A surface O atom (bonded to Zn, and to Ta of the adsorbate; 0.3 Å below the adsorbate-free surface's top heavy atom) beside reacted Ta(NMe2)5 (split into C8H24N4Ta (on Ga and O) and C2H6N (on Ga)) on clean a-InGaZnO4 slab (coverage 0.86 per nm²) was studied in r2SCAN ΔSCF on r2SCAN+rVV10 geometries (remark: its lab check passed, but had no case like this; one small patch, and a learned potential made the glass; other products may be lower), where its core-level O 1s binding energy (from the vacuum level of the adsorbate-free surface, calibrated to one measured line) equals 535.66 eV, its core-level O 1s binding-energy shift (relative to the substrate's own line) equals -0.38 eV, its initial-state part of the O 1s shift (relative to the substrate's own line) equals -0.21 eV and its final-state (screening) part of the O 1s shift (relative to the substrate's own line) equals -0.17 eV. A Zr dopant on an Al site (Zr_Al) in Al7BN8 [Cm, No. 8] (an ordered alloy, on the 4b site with 4 N neighbours at a mean 1.90 Å) was studied in r2SCAN with HSE06 band edges (remark: such peaks were too low in GaN; this method missed its lab check on levels), where its emission peak if radiative (hole capture at charge 0) equals 2.83 eV. In-N bond breaking by OH⁻(aq) in InN modeled as an In(OH)F(H2O)-NHIn(OH)2(H2O) cluster (3 further explicit waters, etchant at 1 mol/L, hydrolysis) was studied in PBE0-D3(BJ)/SMD//B3LYP-D4 (remark: this method missed its lab check; the metal has fewer neighbors than in many solids, so may react far more easily than its film; the metal may hold too few waters; ωB97M-V's barriers on metals are below measured ones; forms with a further bridge, which can be much lower, were left out), where its Gibbs energy barrier at 25 °C (largest rise from the reactants or any minimum reached first) equals 58.3 kJ/mol and its log10 of the Eyring rate per bond in s⁻¹ (25 °C, 1 mol/L of etchant) equals 2.6. An O atom (bonded to 4 In; 3.02 Å from the defect) at an O vacancy holding one H (charge -1; as H on metal; the missing O was bonded to 3 In; nearest metals In at 2.1 Å, In at 2.2 Å, In at 2.3 Å, In at 2.6 Å and In at 3.6 Å) in amorphous InGaZnO_x (In/Ga/Zn molar ratio 10/1/1) was studied in LAK on r2SCAN geometries (remark: such values missed their lab check; a learned potential made the glass; it may ionize in a larger cell; metals trap two of the electrons, and in HSE06 such forms are almost never as stable as charge +1), where its quadrupole coupling C_Q of ¹⁷O equals 1.84 MHz. Within r2SCAN with HSE06 band edges, a Be dopant on an Al site (Be_Al) in ordered Ga0.125Al0.875N [Cm, No. 8] (an ordered alloy, on the 4b site with 4 N neighbours at a mean 1.89 Å, in the growth that favours it most, with chemical potentials relative to the elements of -1.33 eV for Be and -2.23 eV for Al) (remark: not checked against measurements) is found to have a formation energy with Fermi level at valence band top (charge -1) of 3.61 eV and a formation energy with Fermi level in mid gap of 1.00 eV. the gas-phase dissociative electron attachment e⁻ + Bi(NMe2)3 → Bi(NMe2)2⁻ + NMe2 was studied in r2SCAN-D4//ωB97X-D3(BJ) (remark: not checked against measurements), where its thermochemical threshold energy at 0 K equals 0.53 eV. The reaction Ga* + 3 F* + Hacnac(g) → Ga vacancy + GaF2(acnac)(g) + HF(g) (acnac = 4-iminopent-2-en-2-olate) at a top Ga atom (originally bonded to 3 F and 2 O) on F-terminated β-Ga2O3(010) (11.6 F/nm²) (1.37 nm² cell) was studied in rev-vdW-DF2//r2SCAN+rVV10 (remark: r2SCAN+rVV10 missed its lab check on which materials etch; the surface is metastable, as it has a lower form), where its overall reaction energy per atom removed equals 2.99 eV. Within r2SCAN+rVV10, the reaction Si-H* + HfCl4 → Si-HfCl3* + HCl (ligand exchange on a hydrogen-ended surface) on Si(110), with one H on each top Si atom (1.25 nm² cell) is found to have a length of the new Hf-Si bond in the product of 2.67 Å. The reaction Si-O + HF → Si-F + H-O of one molecule with one Si-O bond in PSG with a 1:8 P:Si atomic ratio (modeled as Si32P4O74) (at one 1.62 Å bond picked as typical, with the attacked Si bonded to 4 O, and the leaving O to 2 Si at an angle of 148° to the bond) was studied in transition-state theory on r2SCAN+rVV10 (remark: not checked against measurements; the glass is a bond-switching model; no tunnelling or back reaction), where its log10 of the prefactor in s⁻¹ (including the zero-point term, 900 °C) equals 12.6. the gas-phase dissociative ionization e⁻ + Co(CO)(NO)(N2) → Co(CO)(NO)⁺ + N2 + 2 e⁻ was studied in r2SCAN-D4//ωB97X-D3(BJ) (remark: not checked against measurements), where its thermochemical threshold energy at 0 K equals 8.78 eV. gaseous MoMeF5 (name: pentafluoro(methyl)molybdenum) was studied in ωB97X-D3(BJ), where its Mo-C distance equals 2.110 Å, its shortest Mo-F distance (center to ligand) equals 1.833 Å, its longest Mo-F distance (center to ligand) equals 1.839 Å, its smallest C-Mo-F angle equals 75 degrees, its largest C-Mo-F angle equals 129 degrees and its smallest F-Mo-F angle equals 80 degrees. Within ωB97X-D3(BJ), gaseous C7F8 (name: octafluorotoluene) is found to have a shortest C-F bond length of 1.331 Å, a longest C-F bond length of 1.346 Å, a shortest C-C bond length of 1.392 Å and a longest C-C bond length of 1.522 Å. SrSnO3 crystallized in a perovskite lattice ((001) film at -2% biaxial strain, space group P21/m, pseudocubic axes a ≤ b) was studied in PBEsol on r2SCAN+rVV10 geometries (remark: not checked against measurements), where its mean Born effective charge of O along a equals -2.23 e, its mean Born effective charge of O along b equals -2.24 e and its mean Born effective charge of O along c equals -2.32 e. Within DFT-PBEsol, ZrO2 (polar orthorhombic Pca2₁) doped with Ba on 3.12% of the cation sublattice and charge-balanced by vacancies on 1.56% of O sites ((001) film at 0% biaxial strain, one quasi-random Zr31BaO63 cell, single domain, axis 1 the long one and 3 along the polarization as counted from fluorite) (remark: not checked against measurements) is found to have an elastic constant C44 of 79 GPa, an elastic constant C55 of 78 GPa and an elastic constant C66 of 107 GPa. the gas-phase reaction WO2F2 + NH3 → WO2F(NH2) + HF was studied in transition-state theory on ωB97M-V//PBE0-D3(BJ) (remark: not checked against measurements; the barrier from the reactants' complex may be much higher), where its log10 of the rate per molecule in s⁻¹ under 100 Pa of the co-reactant (200 °C) equals -1.2, its log10 of the rate per molecule in s⁻¹ under 100 Pa of the co-reactant (300 °C) equals -0.5 and its log10 of the rate per molecule in s⁻¹ under 100 Pa of the co-reactant (400 °C) equals 0.0. A Sb dopant on a N site (Sb_N) in β-Si3N4 (on the N site with 3 Si neighbours at a mean 1.74 Å, net spin 0 μB at charge +2 and 1 μB at charge +1, in a metastable form at charge +2) was studied in HISS (remark: it has rearranged away from the named sites; one charge is never the lowest (negative U); such values missed their lab check), where its emission width at 0 K (electron capture at charge +2) equals 0.57 eV and its emission width at 0 K (hole capture at charge +1) equals 0.60 eV. An O atom (bonded to 1 In and 2 Ga; 2.78 Å from the defect) at interstitial H (charge -1; as H on metal; nearest metals Ga at 1.6 Å, Ga at 2.4 Å, Ga at 2.7 Å, Ga at 2.8 Å and Zn at 3.4 Å) in amorphous InGaZnO_x (In/Ga/Zn molar ratio 1/2/1) was studied in DFT-r2SCAN (remark: such values missed their lab check; a learned potential made the glass; usually not the lowest form at this charge), where its quadrupole coupling C_Q of ¹⁷O equals 6.01 MHz and its field-gradient asymmetry η equals 0.35. the breakup of free Os(OH)4⁺ into the OH⁺ fragment ion and its neutral partner Os(OH)3 was studied in ωB97M-V//ωB97X-D3(BJ) (remark: not checked against measurements), where its dissociation energy at 0 K equals 7.80 eV. Ti-terminated L10 TiAl(001) with a flat, clean surface (primitive surface cell) was studied in PBEsol + Boltzmann transport (remark: the same calculation in r2SCAN missed its lab check on pure metals; a lower electronic state was found but not used), where its diffuseness 1 - p of electron scattering (share of drift momentum lost, 0 if specular) equals 0.021, its added resistivity times thickness per surface of a thick film equals 0.24 μΩ cm nm, its diffuseness 1 - p of electron scattering (share of drift momentum lost, 0 if specular) (before relaxation) equals 0.026 and its added resistivity times thickness per surface of a thick film (if it were fully diffuse) equals 11.65 μΩ cm nm. A Zn atom (neighbours O at 1.98, 1.98 and 2.02 Å; H at 1.61 Å; nearest metal Zn at 2.94 Å; 1.61 Å from the defect) at an O vacancy holding one H (charge -1; as H on metal; the missing O was bonded to 1 In, 1 Ga and 2 Zn; nearest metals Zn at 2.1 Å, In at 2.3 Å, Zn at 2.3 Å, Ga at 2.5 Å and Ga at 3.4 Å) in amorphous InGaZnO_x (In/Ga/Zn molar ratio 1/1/2) was studied in LAK on r2SCAN geometries (remark: such values missed their lab check; a learned potential made the glass; metals trap two of the electrons, and in HSE06 such forms are almost never as stable as charge +1; includes a lasting rearrangement of the glass), where its quadrupole coupling C_Q of ⁶⁷Zn equals -17.5 MHz and its field-gradient asymmetry η equals 0.22. P migration by the interstitial mechanism in zinc-blende GaAs [F-43m] (path: the lowest for long-range travel, charge -1) was studied in DFT-r2SCAN (remark: this method missed its lab check), where its migration volume (positive if pressure raises the barrier) equals 1.2 Å³, its slope of the migration barrier with tensile biaxial strain in the (001) plane (minimum over orientations) equals -34 meV/%, its slope of the migration barrier with tensile biaxial strain in the (001) plane (maximum over orientations) equals 50 meV/%, its slope of the migration barrier with tensile strain under uniaxial stress along [110] (minimum over orientations) equals -39 meV/% and its slope of the migration barrier with tensile strain under uniaxial stress along [110] (maximum over orientations) equals 88 meV/%. gaseous Ru(NMe2)2 (name: bis(dimethylamido)ruthenium) was studied in ωB97M-V//ωB97X-D3(BJ) (remark: not checked against measurements), where its vertical ionization energy equals 6.59 eV, its adiabatic ionization energy equals 6.40 eV and its vertical electron affinity equals 0.62 eV. A freestanding 1.33-nm-diameter nanowire oriented along the [111] direction of AlIr [Pm-3m, No. 221] (54 atoms per repeat, as Al27Ir27) was studied in DFT-r2SCAN (remark: magnetic here, unlike the bulk, perhaps spuriously; functionals differ widely on its moments; its moments gain little, and may vanish with more k-points), where its density of states at the Fermi level equals 0.517 states/(eV atom). An O atom (bonded to 4 In at 2.11 to 2.58 Å) in amorphous InGaZnO_x (In/Ga/Zn molar ratio 5/1/3) (defect-free, quenched sample 3) was studied in DFT-r2SCAN (remark: such values missed their lab check; a learned potential made the glass; the sign means little, as η is near 1), where its quadrupole coupling C_Q of ¹⁷O equals 0.84 MHz and its field-gradient asymmetry η equals 0.92. The band of the Si-O stretch of OH bonded to Si (mixed with the motion of the slab's own bonds; the lower in wavenumber of 2 such; one mode per cell) on α-quartz SiO2(0001) with 9.7 geminal silanols per nm² (1.4 nm² cell) was studied in r2SCAN+rVV10 (remark: less sure, as it couples to atoms that were held), where its share of the named motion in the band equals 70 %. Within RPBE ΔSCF on r2SCAN+rVV10 geometries, a surface Si atom (bonded to 2 Co and 2 Si, and to F of the adsorbate; level with the adsorbate-free surface's top heavy atom) beside reacted F2 (split into 2 × F (on Si)) on bare CoSi2(111) slab whose topmost trilayer is Si–Co–Si (coverage 0.91 per nm²) (remark: its lab check passed, but had no case like this; other products may be lower) is found to have a core-level Si 2p3/2 binding energy (from the Fermi level, calibrated to one measured line) of 99.86 eV and a core-level Si 2p3/2 binding-energy shift (relative to the substrate's own line) of 0.36 eV. Within RPBE on rescaled r2SCAN geometries, a free-standing 3.11 nm thick (111) film of Ir [Fm-3m] (14 atomic layers, with 7.8 O atoms/nm² adsorbed in an ordered layer on the top face) (remark: not checked against measurements) is found to have an adsorption energy per O atom (against ½ O2, negative if bound, without zero-point energy) of -1.32 eV. The reaction O-[C6H11]* + HfCl4 → O-HfCl3* + [C6H11]Cl at a full inhibitor layer of 3-hexyne (bound by hexyne + H* → C6H11*; 2.7 per nm²) on a-TiO2 with a surface OH coverage of 4.1 per nm² (1.46 nm² cell) was studied in r2SCAN+rVV10 (remark: not checked against measurements; an unconfirmed saddle; one patch of a glass that a learned potential made), where its transition-state energy (relative to the separated reactants) equals 0.10 eV and its activation barrier (from the adsorbed state) equals 2.02 eV. the gas-phase dissociative ionization e⁻ + YFCl2 → YFCl + Cl⁺ + 2 e⁻ was studied in B2GP-PLYP-D3(BJ)//ωB97X-D3(BJ) (remark: not checked against measurements), where its thermochemical threshold energy at 0 K equals 18.12 eV. the gas-phase reaction GaMe2(Me-amd) → GaMe2 + Me-amd (Me-amd: N,N'-dimethylacetamidinato) was studied in r2SCAN-D4//PBE0-D3(BJ) (remark: not checked against measurements), where its bond dissociation enthalpy at 298 K equals 382.9 kJ/mol. hcp Ru (11-22)[1-100] symmetric tilt grain boundary containing F (one solute atom per 0.95 nm²) was studied in RPBE (remark: the same calculation in r2SCAN missed its lab check), where its segregation energy from a substitutional site in bulk Ru (negative if bound) (most stable site) equals -0.93 eV. initially bare amorphous Al2O3, after adsorbing 7.2 HCl per nm² (1.11 nm² cell) was studied in r2SCAN+rVV10 (remark: a rebuilt layer, which a real surface needn't reach; from a provisional projection; one patch of a glass that a learned potential made), where its mean H-O ICOHP (added H bonded to 1 O) equals -8.92 eV and its mean H-O bond order ICOBI (added H bonded to 1 O) equals 0.73.